Computed values

Task: estimate the PBEsol result for CrB-type YSi (Cmcm).
Answer: bulk modulus 96 GPa

Q: What does PBEsol give for YZrSbO$_{6}$ (P312)?
A: The bulk modulus is 150 GPa.

Task: estimate the MACE-MPA-0 (machine-learned potential) result for Cs$_{2}$NaIrO$_{6}$ (Fm$\bar{3}$m).
Answer: bulk modulus 43 GPa

Q: What does SevenNet-l3i5 (machine-learned potential) give for Pb$_{2}$CdSnTe$_{4}$ (P2/m)?
A: The bulk modulus is 40 GPa.

Q: What does LDA give for CaCrIrGe$_{2}$ (I$\bar{4}$m2)?
A: The bulk modulus is 119 GPa.

Task: estimate the MACE-MPA-0 (machine-learned potential) result for La$_{3}$In$_{2}$Ga (P$\bar{3}$m1).
Answer: bulk modulus 48 GPa

Task: estimate the PBEsol result for AgCd$_{2}$AlTe$_{4}$ (I$\bar{4}$2m).
Answer: bulk modulus 45 GPa

Q: What does MACE-MPA-0 (machine-learned potential) give for GdTlS$_{2}$ (R$\bar{3}$m)?
A: The bulk modulus is 40 GPa.

Q: What does r2SCAN give for UNi$_{2}$P$_{2}$O$_{10}$ (P$\bar{1}$)?
A: The bulk modulus is 104 GPa.

Q: What does PET-OMat-S (machine-learned potential) give for Pt$_{2}$Cu$_{2}$Mn (R$\bar{3}$m) (remark: not the ground state)?
A: The bulk modulus is 160 GPa.

Task: estimate the MACE-MPA-0 (machine-learned potential) result for PtPd$_{2}$Cu$_{6}$ (C2/m).
Answer: bulk modulus 150 GPa

Q: What does SevenNet-l3i5 (machine-learned potential) give for HfTiRhAg$_{3}$ (P4mm)?
A: The bulk modulus is 123 GPa.

Q: What does GFN1-xTB (tight binding) give for Al$_{4}$PAs$_{3}$ (Amm2) (on the lattice of Ga4PAs3)?
A: The bulk modulus is 41 GPa.

Q: What does PET-OMat-S (machine-learned potential) give for Ta$_{2}$Mn (I4/mmm)?
A: The bulk modulus is 216 GPa.

Task: estimate the r2SCAN result for InGa$_{2}$Al$_{3}$P$_{6}$ (R3).
Answer: bulk modulus 86 GPa

Task: estimate the r2SCAN result for FrKNaP (P$\bar{3}$m1).
Answer: bulk modulus 8 GPa